Simulation summary

| Formula | Case | Functional | Principal ¹³C hyperfine coupling constant of smallest magnitude [MHz] | ¹³C hyperfine principal value A2 (intermediate in magnitude) [MHz] | ¹³C hyperfine tensor eigenvalue with the largest absolute value [MHz] | Core-polarization contribution to the ¹³C isotropic hyperfine coupling constant [MHz] |
|---|---|---|---|---|---|---|
| 4H-carborundum | phosphorus substituting for carbon paired with vanadium substituting for silicon, 4H polytype, charge +1, spin 1/2, on the quasi-cubic site of C and the quasi-cubic site of Si, about Cs symmetry, nucleus: C with 4 Si at 1.86 to 1.89 Å, 4.03 Å from the atom with the most spin, mean of 2 alike | DFT-HSE06 | 5.77 | 5.92 | 8.64 | -0.64 |